## bare (100) face of TiN, H2 adsorbed on a full inhibitor layer of (dimethylamino)dimethyl(octyl)silane (bound by SiMe2(nOct)(NMe2) → SiC12H28N* + ½ H2; 1.1 per nm²), slab cell with a surface area of 1.78 nm²
r2SCAN+rVV10 results
remark: the reference surface relaxed to a lower form
d(H_ads–Ti_surf), shortest: 2.15 angstrom
net QTAIM (Bader) charge of the adsorbed species: -0.02 e

## bare C54-TiSi2(001), H2 adsorbed on a full inhibitor layer of bis(dimethylamino)dimethylsilane (bound by SiMe2(NMe2)2 → SiC4H12N* + C2H6N*; 1.3 per nm²), 1.57 nm² cell
r2SCAN+rVV10 results
remark: the slab has a lower form
d(H_ads–Ti_surf), shortest: 1.96 angstrom
maximum H–H bond elongation in the adsorbed molecule relative to the free molecule: 8 %